HfGe2SiO8 in Cmmm was studied in WC (remark: doubtful: it includes the strain energy of another functional's geometry), where its formation energy equals -2.33 eV per atom.
Within DFT (PBEsol), ordered W0.75Mo0.25Si2 in Immm, No. 71 is found to have a formation energy of -0.49 eV per atom.
Within DFT (PBEsol), the copper cobalt aluminum oxide CuCo2AlO4 in C2/m, No. 12 is found to have a formation energy of -1.10 eV per atom.
Within r2SCAN meta-GGA, Sn6CSi3 in Cm is found to have a formation energy of 0.41 eV per atom.
Within MACE-MPA-0 (machine-learned potential), the aluminum gallium zinc oxide AlGaZnO4 in R3m, No. 160 is found to have a formation energy of -2.18 eV per atom.
Within rev-vdW-DF2, Br1 Ge2 N1 in Pmn21, No. 31 is found to have a formation energy of -0.19 eV per atom.
Ag5PdSn2 intermetallic in Pmm2, No. 25 was studied in DFT (PBEsol) (remark: doubtful: it includes the strain energy of another functional's geometry), where its formation energy equals -0.13 eV per atom.
the calcium magnesium titanium oxide CaMgTi2O6 in Imm2, No. 44 was studied in SevenNet-0 (machine-learned potential), where its formation energy equals -3.01 eV per atom.
YNiGe3 in Cmmm was studied in PET-OMat-S (machine-learned potential), where its formation energy equals -0.58 eV per atom.
Within DFT (PBE), AgCuGa in R3m is found to have a formation energy of 0.02 eV per atom.
Within DFT (PBEsol), ordered BiAl0.5Ga0.5O3 in R3, No. 146 is found to have a formation energy of -1.91 eV per atom.
When Mg3As2 (cubic, Ia-3) is measured, the formation enthalpy is -421 kJ/mol. β-Mg3As2 in P-3m1, No. 164 was studied in DFT (PBEsol), where its formation energy equals -0.61 eV per atom.
Within DFT (PBE), Sn2HgSe3 in P-3m1 is found to have a formation energy of -0.20 eV per atom.
Within DFT (PBE), a 2D sheet of Bi1 Sb1 Te3 is found to have a formation energy of -0.17 eV per atom.
Within r2SCAN meta-GGA, ScZrCu2 in Pm (remark: doubtful: it includes the strain energy of another functional's geometry) is found to have a formation energy of -0.20 eV per atom.
Pb6Zn2S3Se5 in Pm was studied in DFT (PBEsol), where its formation energy equals -0.52 eV per atom.